First-principles data

[PET-OMat-S (machine-learned potential)] BeCd3Te4 (Amm2): formation energy per atom = -0.39 eV per atom
[BEEF-vdW] chalcopyrite silver thiogallate (I4̄2d, no. 122): formation energy per atom = -0.57 eV per atom [lab value: formation enthalpy -302.8 kJ/mol (298 K, EMF)]
[r2SCAN] LaCoP (I4₁md, no. 109): lattice parameter a = 4.075 Å, c = 13.59 Å, ρ = 6.734 g/cm3, average nearest-neighbour interatomic distance = 2.524 Å, shortest Co–X distance (X in the first shell) = 2.301 Å, maximum first-shell bond length around cobalt = 2.314 Å
[HSE06+D3(BJ)] 3R-niobium diselenide: electronic density of states near the Fermi level (within about 0.4 eV) = 0.591 states/eV per atom
[optB88-vdW] Au₂AgCoIn₂ (P4̄m2, no. 115) (remark: not the ground state): total magnetic moment per atom = 0.29 Bohr magnetons per atom
[PBEsol] Ba2Nb2O7 (C2/m), at 4 GPa (remark: without LO-TO splitting): ω_max(Γ) = 865 1/cm
[vdW-DF2] CsKCd₂As₂ (C2/m, no. 12): theoretical energy gap = 0.00 eV
[r2SCAN+D3(BJ)-ATM] Ac₄AsPH₄Br₂ (C2/m, no. 12): electron band mass = 0.38 m₀
[PBEsol] potassium metaphosphate (R3m, no. 160): directionally averaged hole effective mass (harmonic mean) = 2.924 m₀, G_Hill = 5.04 GPa, Young's modulus (Voigt–Reuss–Hill average) = 13.40 GPa, elastic stiffness constant C11 = 37.51 GPa, elastic stiffness constant C12 = 9.99 GPa
[r2SCAN+SOC] SnGe (P-6m2), +0.75% uniaxial strain along [0001]: electronic density of states near the Fermi level (within about 0.2 eV) = 0.028 states/eV per atom, strain energy per atom = 0.589 meV/atom, uniaxial stress (tension positive) = 0.875 GPa
[HSE06+D3(BJ)] HfTiSe₄ (P2/m, no. 10): formation energy per atom = -1.39 eV per atom
[r2SCAN] InAl₂P₂N (Imm2, no. 44): ρ = 3.710 g/cm3, average nearest-neighbour interatomic distance = 2.098 Å, lattice parameter a = 3.769 Å, unit cell dimension b = 11.06 Å, c = 5.256 Å, mean N-site bond distance (CN = 4) = 2.068 Å
[SevenNet-l3i5 (machine-learned potential)] tetragonal Heusler Rh₂FeSb: frequency of the lowest Γ-point optical mode (negative values denote imaginary frequencies) = 52.21 1/cm
[r2SCAN] Al2SSeTe (Cm): average volume per atom = 26.8 Å³ per atom
[EAM (force field)] AgCu₈ (I4/mmm, no. 139), (001) plane strained biaxially by +2.4% (remark: without LO-TO splitting): ω_max(Γ) = 255 1/cm
[MS1] Mg₃ZnTe₄ (P4̄3m, no. 215), +4.5% (111) biaxial strain, out-of-plane dimension fixed: strain energy per atom = 33.79 meV/atom, direction-averaged in-plane stress σ_ip (positive for tension) = 3.437 GPa
[MACE-MPA-0 (machine-learned potential)] Nb5Ga (P2/m), -1.5% uniaxial strain along [100]: average volume per atom = 17.6 Å³ per atom
[PET-OMat-S (machine-learned potential)] half-Heusler ZrRuTe, uniaxial strain ε = +0.8% along [111]: strain energy per atom = 0.830 meV/atom, uniaxial stress (tension positive) = 1.506 GPa
[PBEsol] Be₃MgSeTe₃ (R3m, no. 160): theoretical energy gap = 1.29 eV
[vdW-DF2] TiMo2TaSi4 (Pmm2): electronic density of states near the Fermi level (within about 0.2 eV) = 0.609 states/eV per atom
[PBEsol] SrCuSn₃ (I4mm, no. 107), cell parameters taken from SrCuGe₃: ρ × λ parallel to the c axis = 63.68 10⁻¹⁶ Ω m²
[HSE06] Pd₄SnBi (F4̄3m, no. 216): electronic density of states near the Fermi level (within about 0.2 eV) = 0.881 states/eV per atom
[HSE06] In₃Ga₂As₄Sb (R3m, no. 160), (0001) plane strained biaxially by +1%: theoretical energy gap = 0.00 eV
[PBEsol] B2 CoGa, uniaxial strain ε = +1% along [001] (remark: doubtful: the average over energy may be far from the value at the Fermi level itself, and can even change the other way): electronic density of states near the Fermi level (within about 0.2 eV) = 0.681 states/eV per atom, ⟨v_F⟩ = 2.690 10⁵ m/s